First-principles data

PrSCl [P4/nmm], +1.2% shear strain between [110] and [001] by HSE06 => net spin moment 0.67 Bohr magnetons per atom
La2NiPtO6 [P21/c], spins ferromagnetic by HSE06 => largest atomic spin magnetic moment 1.694 μB
Ba2CoZnN [P4/mmm, no. 123] by rev-vdW-DF2 => formation energy per atom -0.41 eV/atom
InScCl6 [C2, no. 5] by r2SCAN+D3(BJ) (remark: doubtful) => effective mass of electrons 1.59 mₑ
PtTl2F6 [P-3m1, no. 164] by PBEsol => lowest optical phonon frequency at Γ (imaginary shown as negative) 34.51 1/cm
CrMoP2 [P-6m2, no. 187], ordered, space group P-6m2, 6% unlike pairs by HSE06 => DOS within ~0.4 eV of EF 0.320 states/eV per atom
VHf2TaSi4 [Pmmm, no. 47] by PET-OMAD-S (machine-learned potential) (remark: without LO-TO splitting) => top zone-centre optical mode 381 1/cm
CuSiO3 [Pmma, no. 51], -2.4% biaxial strain parallel to (001) by mBEEF (remark: not the ground state; doubtful) => effective mass of electrons 2.28 mₑ
Cr4AuGeC2 [P-6m2, no. 187] by PBEsol => DOS within ~0.2 eV of EF 0.958 states/eV per atom, G_Hill 88.31 GPa, isotropic Young's modulus in the Voigt–Reuss–Hill (VRH) scheme 233.9 GPa, stiffness matrix element C11 354.1 GPa, stiffness matrix element C12 150.6 GPa, stiffness matrix element C13 159.0 GPa
TlVF8 [Amm2, no. 38] by PET-MAD-S 1.6 (machine-learned potential) => formation energy per atom -2.54 eV/atom
PbSe [Cmcm, no. 63] by r2SCAN (remark: doubtful: it includes the strain energy of another functional's geometry) => formation energy per atom -0.66 eV/atom; vs measured: PbSe (Fm-3m): formation enthalpy = -99.997 kJ/mol
Nb5Mn4Rh [P4/mmm, no. 123] by r2SCAN => 589 nm reflectivity 60.63 %, index of refraction n for 193 nm light 0.881, 193 nm extinction coefficient 2.945